Computed values

## hexagonal WO3 [P6/mmm]
WC results
energy relative to the Im-3 phase: -2.45 meV/atom